Calculated properties

crystal & space group & case & theory & remark & result \\
\hline
bare Al(111) & - & band of the C-C stretch of CH bonded to two C (mixed with the bend of CH bonded to Al and two C; bend of CH bonded to two C and Ru; the 4th highest in wavenumber of 4 such; one mode per cell) at the reacting site after the step RuCp2 → Ru(C5H5)* + C5H5*, 1.1 nm² cell & rev-vdW-DF2 & not checked against measurements; the product may have lower forms & out-of-plane IR intensity per cell 0.0 km/mol \\
silicon substituting for aluminum near the interface of amorphous Al2O3 on amorphous InGaZn4O7 & - & 2.0 Å into the amorphous Al2O3 from interface 1, at a site bonded to 4 O & TASK & one site in one model; shallow levels aren't counted & charge state stable throughout the band gap of amorphous InGaZn4O7 1 e \\
a-InGaO (In:Ga = 2:1) & - & O atom (of a hydroxyl; neighbours In at 2.15 Å (which has 5 O), In at 2.18 Å (7 O), In at 2.32 Å (5 O); H at 1.006 Å; 1.01 Å from the defect) at interstitial H (charge -1; as a hydroxyl; nearest metals Ga at 2.4 Å, In at 2.5 Å, In at 2.7 Å, In at 2.7 Å and In at 2.8 Å) & DFT-r2SCAN & not checked against measurements; a learned potential made the glass; metals trap two of the electrons, and in HSE06 such forms are almost never as stable as charge +1; without the cell's charged background, about 0.2 eV higher per unit of positive charge; with the core hole its sign may differ & initial-state O 1s core-level shift (CLS) from the mean O binding energy in the defect-free film 0.36 eV; defect-induced initial-state shift in the O 1s binding energy of the same atom 0.59 eV \\
Ni2Al3 & P-3m1 & interstitial F, most stable site, F next to 2 Al, host Ni displaced off the lattice sites, F taken from F2 gas & DFT-r2SCAN & not checked against measurements & heat of solution without zero-point correction -2.60 eV; E_sol (with ZPE) -2.58 eV \\
HfZrO4 & Pc & magnesium–carbon defect pair (Mg_Hf–C_O), polar orthorhombic phase, Hf and Zr in alternate (001) planes, charge +1, spin 1/2, on the O site with 2 Hf and 1 Zr at a mean 2.11 Å, about C1 symmetry, nucleus: O with 1 C at 1.38 Å, 1 Mg at 2.12 Å, 1 Zr at 2.31 Å and 1 Hf at 2.67 Å, 1.38 Å from the atom with the most spin & DFT-HSE06 & this charge is never the stable one & ¹⁷O Fermi contact term -17.6 MHz; ¹⁷O anisotropic hfi parameter (A∥ − a)/2 -19.9 MHz; eQV_zz/h at the ¹⁷O nucleus -7.44 MHz; nuclear quadrupole coupling asymmetry η 0.29; net unpaired spin inside the atomic Voronoi polyhedron 0.111 electrons; atomic s spin population ρs (PAW sphere) 0.002 electrons \\
LaCl3(10-10) & - & reaction La(PEt3)* + 3 Cl* → La vacancy + LaCl3(PEt3)(g) at a top La atom (originally bonded to 8 Cl), 1.96 nm² cell & ωB97M-V//r²SCAN+rVV10 & not checked against measurements & energy cost of releasing the etch product from the surface into the gas phase 5.52 eV \\
parallel bilayer of CdCl2 on SnSe2 with its upper layer shifted 5/12 of the cell's long diagonal from AbC CaB stacking & - & sites lettered from the bottom, anions in capitals, strained to a common lattice, AbC AbC is at 1/3 & r²SCAN+rVV10 & not checked against measurements & E_rel (reference: AbC AbC stacking) 7.56 meV per unit cell; perpendicular distance between facing atomic planes of neighbouring layers 3.200 Å; potential step ΔV (upper minus lower vacuum) 68.4 mV \\
2H-WSe2 (P63/mmc) with Sb on 6.25% of the Se sites (2.0×10²¹ cm⁻³) & - & bulk layered crystal, periodic array of neutral dopants, at the undoped r2SCAN+rVV10 lattice, no spin-orbit coupling & HSE06 on r²SCAN+rVV10 geometries & this method missed its lab check; the sampled k-points may miss some valleys & hole effective mass from the plasma frequency (undoped host in jellium, same p) 0.798 m0; ħω_p (unscreened, undoped host with jellium background, equal hole density) 1.87 eV \\